compound, symmetry, system, method, remark, calculated electronic band gap [eV]
KAg2AsO4, "I-42m, #121", -, PBEsol, doubtful: the gap is so narrow that the bands may be crossed or inverted, 0.0
Ni3Zn3GaSb, "Amm2, #38", under biaxial strain of +2.4% in the (001) plane, LAK, -, 0.0